Compound; Space group; Theory; ħω_p [eV]; Square root of the mean-square Fermi velocity [×10⁵ m/s]; Electrical resistivity times electron MFP [×10⁻¹⁶ Ω m²]; min. plasma freq. [eV]; Highest plasma frequency ω_p in any direction [eV]; Product of resistivity and electron mean free path along the most favourable axis [×10⁻¹⁶ Ω m²]
La4AgZn; P4/mmm; r2SCAN; 3.65; 4.37; 17.1; 2.84; 3.99; 14.2
monoclinic HfPd2Au2; C2/m, no. 12; r2SCAN; 4.16; 5.08; 15.3; 3.58; 4.64; 11.5